ordered V₂CoNiSi₀.₅Ge₁.₅ in No. 42
functional: BLYP
remark: doubtful: it includes the strain energy of another functional's geometry
alloy formation enthalpy from the P-4m2 parent compounds V₂CoNiSi₂ and V₂CoNiGe₂: -2.296 meV per atom